GGA-PBEsol run on ZnNaP (P4/nmm, tetragonal) finished: K_0 = 48 GPa
Stillinger-Weber (force field) run on Hg3S2Se (Cm, monoclinic) finished: K_0 = 62 GPa
SevenNet-l3i5 (machine-learned potential) run on Cd4YAsO4 (P4/mmm, tetragonal) finished: K_0 = 81 GPa
PET-OMAD-S (machine-learned potential) run on AlGa2In3As6 (Cm, monoclinic) finished: K_0 = 58 GPa
LDA run on alpha-titanium (P63/mmc, hexagonal) finished: K_0 = 128 GPa; vs expt.: bulk modulus = 105.1 GPa (isothermal)
PET-OMat-S (machine-learned potential) run on delta-AuSn (P63/mmc) finished: K_0 = 67 GPa
PET-OMat-S (machine-learned potential) run on PbVCs2I6 (Fm-3m, cubic) finished: K_0 = 18 GPa
Stillinger-Weber (force field) run on ordered Cd0.2Hg0.8S (P3m1, trigonal) finished: K_0 = 67 GPa
LDA run on ZnCd2Se3 (Imm2, orthorhombic) finished: K_0 = 61 GPa
GGA-PBEsol run on ZrHfO3Te (Pmm2, orthorhombic) finished: K_0 = 40 GPa
PET-OMAD-S+D3(BJ) (machine-learned potential) run on BiSbSe3 (P21/m, monoclinic) finished: K_0 = 49 GPa
PET-MAD-S 1.6 (machine-learned potential) run on ordered Ga0.75Al0.25P0.75Sb0.25 (Pmm2, orthorhombic) finished: K_0 = 70 GPa
MACE-MPA-0 (machine-learned potential) run on ordered PbGe0.25Sn0.75 (Cm, monoclinic) finished: K_0 = 30 GPa
GFN1-xTB (tight binding) run on InGa3Al2P6 (Cm) finished: K_0 = 70 GPa
MACE-MPA-0 (machine-learned potential) run on ordered CsCl0.5I0.5 (R-3m, rhombohedral) finished: K_0 = 8 GPa
PET-OMAD-S+D3(BJ) (machine-learned potential) run on HfAsI (P3m1) finished: K_0 = 37 GPa